The reaction In-O + H2 → In-H + H-O of one molecule with one In-O bond in amorphous-phase InGaZnO4 (at one 2.19 Å bond picked as typical, with the attacked In bonded to 6 O, and the leaving O to 4 In at angles of 108°, 112° and 139° to the bond, with the molecule beside it, before it reacts) was studied in r²SCAN+rVV10 (remark: a learned potential made the glass), where its distance from the attacked In to the leaving O equals 2.17 Å, its distance from the attacked In to the molecule's attacking H equals 2.87 Å, its distance from the molecule's attacking H to the transferred H equals 0.75 Å and its distance from the leaving O to the transferred H equals 2.55 Å.